Computed values

Experimentally, BaSe (Fm-3m) has a smallest direct gap of 3.66 eV (NaCl structure, 2 K, at X). With PBE+D4, we obtain for rock-salt BaSe in Fm-3m a computed smallest valence-to-conduction band gap at the same k-point of 2.116 eV.
Calculations on In4NPAs2 in Pm (Pm order with 46% unlike pairs) with PBE+D3(BJ) (remark: doubtful: it includes the strain energy of another functional's geometry) yield an energy difference ΔE with respect to the Pm arrangement having 62% dissimilar-atom pairs of 21.19 meV per atom.
Experimentally, AlP (cubic, F-43m) at ambient pressure has a density of 2.4 g/cm³ (300 K). With DFT-PBEsol, we obtain for wurtzite aluminum phosphide (at 3 GPa) a lattice parameter along the a axis of 3.820 Å, a length of lattice vector c of 6.273 Å, a mass density of 2.428 g/cm³, an average nearest-neighbor distance of 2.341 Å, a shortest Al nearest-neighbour distance of 2.341 Å and a maximum first-shell bond length around aluminum of 2.350 Å.
Calculations on CsCl-type SiCo in Pm-3m, No. 221 with DFT-PBE yield a density of states N(E) averaged over approximately EF ± 0.2 eV of 0.841 states/eV per atom, a Fermi-surface average of vF of 2.524 10⁵ m/s, a degree of spin polarisation around EF of -57.31 % and a maximum local spin moment of 0.592 Bohr magnetons.